First-principles data

M06-SX predicts that ordered Mg0.4Cd0.3Hg0.3S0.2Se0.8 (Pm) (remark: doubtful: it includes the strain energy of another functional's geometry) has a Mg2Cd3SSe4–Mg2Hg3SSe4 mixing energy (R3m endmembers as reference) of 0.333 meV per atom.